| Compound | Symmetry | Case | Functional | Result | measured |
|---|---|---|---|---|---|
| MgPb2I6 | C2/m | +3% [010] uniaxial strain, lateral dimensions fixed | HSE06+D3(BJ) | calculated lowest direct bandgap 3.292 eV; ΔE vs. the undeformed cell 3.613 meV per atom; applied uniaxial stress (σ > 0 for tension) 0.983 GPa | - |
| ZnS | P3m1 | +2% equibiaxial strain in (10-10), other strain components zero | HSE | calculated lowest direct bandgap 3.050 eV; ΔE vs. the undeformed cell 8.420 meV per atom; average in-plane stress (tensile positive) 3.236 GPa | unstrained ZnS (cubic, F-43m): band gap = 3.68 eV (298 K) |
| ZnAl4P4S | R3m | - | GGA-PBEsol | calculated lowest direct bandgap 2.115 eV | - |
| BaSrHf2O6 | R3 | - | GLLB-SC | calculated lowest direct bandgap 8.171 eV | - |
| Ba2ZnSeO6 | Fm-3m | (001)-plane biaxial strain: +2.4% | B1WC | calculated lowest direct bandgap 1.272 eV; ΔE vs. the undeformed cell 4.827 meV per atom; average in-plane stress (tensile positive) 2.589 GPa | - |
| antifluorite Rb2O | - | - | HSE | calculated lowest direct bandgap 3.360 eV | - |
| BaSr2In4O9 | R32 | - | HSE | calculated lowest direct bandgap 3.057 eV | - |
| In4SnO8 | C2/m | - | DD-RSH-CAM | calculated lowest direct bandgap 4.145 eV | - |